{"compound": "Hf2Se5", "space_group": "P21/m, No. 11", "method": "r²SCAN+rVV10", "density ρ [g cm⁻³]": 7.30, "formation energy ΔEcp relative to the most competing phases [meV per atom]": 2, "E_coh [eV/atom]": 5.17}
{"compound": "SrAu5Al2As", "space_group": "R3m", "method": "PBEsol", "density ρ [g cm⁻³]": 11.02, "N(EF) [per eV per atom]": 0.28}